## β-Si3N4(0001) with NH2 at 6.0 × 10¹⁴ cm⁻² and NH at 6.0 × 10¹⁴ cm⁻², reaction N-H* + ZrCp(NMe2)3 → N-Zr(NMe2)3* + CpH (first ligand exchange), A_cell = 1.50 nm²
HSE06-D3(BJ)//r2SCAN+rVV10 results
calculated band gap of the thin slab before the reaction step (surface states included): 4.14 eV
top of the slab's occupied states referenced to vacuum before the step: -4.86 eV
E_LUMO − E_vac of the slab before reaction: -0.73 eV
calculated thin-slab band gap with surface states for the product surface after any gaseous product has desorbed: 4.12 eV
energy of the slab's highest occupied state with respect to vacuum after reaction and desorption of any gaseous byproduct: -4.96 eV
E_LUMO − E_vac of the slab after reaction, with any gaseous byproduct removed: -0.84 eV

## hydroxylated m-ZrO2(-111) with 4.5 bridging OH per nm², reaction O-H* + Zr(NEt2)4 → O-Zr(NEt2)3* + HNEt2 (first ligand exchange), A_cell = 1.33 nm²
HSE06-D3(BJ)//r2SCAN+rVV10 results
calculated band gap of the thin slab before the reaction step (surface states included): 5.54 eV
top of the slab's occupied states referenced to vacuum before the step: -7.23 eV
E_LUMO − E_vac of the slab before reaction: -1.69 eV
calculated transition-state bandgap of the thin slab with surface states included: 3.69 eV
calculated thin-slab band gap with surface states for the product surface after any gaseous product has desorbed: 3.94 eV
energy of the slab's highest occupied state with respect to vacuum after reaction and desorption of any gaseous byproduct: -5.33 eV

## (2×1)-reconstructed Ge(100) surface with each dimer atom capped by a single Br, etch step (*Ge)2(*GeBr)GeBr + H2O(g) → (*Ge)2GeBr(OH) + *GeHBr (H2O breaking the Ge-Ge dimer bond), A_cell = 1.28 nm²
r2SCAN+rVV10 results
remark: its k-points omit Γ, so the gap may be too wide
calculated initial thin-slab band gap including surface states: 1.26 eV
calculated transition-state bandgap of the thin slab with surface states: 1.28 eV
calculated band gap of the thin slab with adsorbed products, including surface states: 1.30 eV

## amorphous SiO2 with 1.4 free OH per nm², etch step (*O)3Si(OH) + HF(g) + NH3(g) → (*O)2SiF(OH) + *OH + NH3(g) (HF breaking the Si-O back bond, with NH3 as the proton's relay), at the Si that starts bonded to O at 1.62, O at 1.63, O at 1.65 and O at 1.66 Å, whose 1.66 Å bond breaks, 1.45 nm² cell
r2SCAN+rVV10 results
remark: one patch of a glass that a learned potential made; one site of one small amorphous model; the surface is metastable, as it has a lower form
calculated initial thin-slab band gap including surface states: 5.78 eV